Computed values

According to DFT-PBEsol, substitutional Mo on the Ag site in orthorhombic AgCNS (1 in 8) has a net spin moment of the cell of 3 μB and a largest spin moment on one atom of 1.283 μB. At the DFT (r2SCAN) level, substitutional P on the S site (site 1 of 6) in Cd₅PbS₆ (Pm) (1 in 12) shows a lattice constant a of 7.326 Å, a lattice constant b of 4.224 Å, a lattice constant c of 10.39 Å, a mean distance from the doped site to its 4 nearest neighbours of 2.478 Å and a change in volume per atom of 1.535 %. According to hybrid DFT (HSE06), the (112̄0) facet of Bi₂AcLi₂K (P3̄m1) (9.8 Å film) has a surface energy of 0.6 J/m2. At the DFT (LDA) level, substitutional Ca on the Ga site (site 1 of 2) in 3R-GaSe (1 in 14) (remark: doubtful: it includes the strain energy of another functional's geometry) shows a substitution energy of -0.8 eV. At the DFT-PBEsol level, the (001) facet of NaCl-type UAs (17.1 Å film) shows a magnetic moment of 1.2 μB/atom. According to DFT (r2SCAN), substitutional Sc on the Ti site in TiCa₄N₄ (P1̄) (1 in 4) has a net spin moment of the cell of 0.999 μB and a largest spin moment on one atom of 0.200 μB. At the DFT (r2SCAN) level, a neutral B-on-Fe antisite (14-fold site) in Fe12B5Si (Immm) (36-atom cell) (remark: doubtful: the cells may differ in a second way, such as a distortion that only some of them made, so their differences needn't come from the stated change) shows a mean outward shift of the defect site's first shell of neighbours of 0.018 Å and a largest shift of a host atom of 0.526 Å. At the DFT (r2SCAN) level, Al₂TiBa₃O₉ (P3̄m1) shows a density of 5.944 g/cm³, a mean distance to the nearest neighbour of 2.127 Å, a lattice constant a of 5.572 Å, a lattice constant c of 6.834 Å and a mean distance from Ba to its 12 nearest neighbours of 2.787 Å. At the HISS level, a (100) slab of RhRu₅ (about 12 Å thick ({10-11} on the underlying hexagonal axes)) shows a theoretical band gap of 0.0 eV. According to SCAN, Na₂KCsTe₂ (P4mm) has a theoretical widest gap near the Fermi level of 2.395 eV and a theoretical gap between filled and empty levels of 2.395 eV. According to HSE06+D3, Bi5AsSb2Se4Te8 (Pm) has a volume of 31 Å³/atom. At the DFT (r2SCAN) level, SrHf7C8 (P4/mmm) (far pair) (remark: doubtful) shows an interaction energy of the pair (negative for attraction) of 0.354 eV. At the hybrid DFT (HSE06) level, Ag5Al3 (I4mm) shows a density of states within about 0.4 eV of the Fermi level of 0.209 states/eV per atom. According to r2SCAN+D3(BJ), the (010) facet of Sc₂S₃ (C2/c) (21.7 Å film) has a theoretical smallest direct gap of 1.477 eV. When bulk Sc2S3 (Fddd) is measured, the band gap is 2.8 eV. According to r2SCAN+SOC, the (100) facet of Ti₂HfC (Cmmm) (6.9 Å film) has a surface energy of 2.0 J/m2. According to DFT (r2SCAN), substitutional Ge on the Si site in NiNbSi (P4/nmm) (1 in 8) has a substitution energy of 0.7 eV. At the DFT (r2SCAN) level, Cs2Rb2OBr2 (I4/mmm) shows a volume of 39 Å³/atom. At the mBEEF level, IrCa₂Sr (Cmcm) (remark: doubtful: it includes the strain energy of another functional's geometry) shows a formation energy of -0.1 eV/atom. According to DFT (r2SCAN), a neutral Ti vacancy (next to 4 Mo and 10 Ti) in MoTi₄ (P1̄) (30-atom cell, Ti-rich) has a formation energy of 0.7 eV. At the DFT (r2SCAN) level, the (110) facet of AgNiMg₂ (Fm3̄m) (4.5 Å film) shows a work function of 3.6 eV. At the AM05 level, In₃NAsSb (Imm2) shows a density of states within about 0.4 eV of the Fermi level of 0.211 states/eV per atom. At the DFT (r2SCAN) level, the (100) facet of AlPt₂MgBa (I4̄m2) (4.3 Å film) (remark: doubtful) shows a density of states within about 0.2 eV of the Fermi level of 0.547 states/eV per atom. At the DFT-PBEsol level, Ga₄InAs₂Sb₃ (I4̄m2) shows an elastic constant C44 of 36.54 GPa, a Poisson's ratio (Hill average) of 0.272, a Vickers hardness (empirical estimate) of 4.413 GPa, a longitudinal speed of sound in a polycrystal of 4.106 km/s, a transverse speed of sound in a polycrystal of 2.297 km/s and an elastic Debye temperature of 253.0 K. According to HSE12, neutral Se on the Te site in a sheet of BiCuSeTe (32-atom cell) has a theoretical widest gap near the Fermi level of 0.987 eV and a theoretical gap between filled and empty levels of 0.987 eV.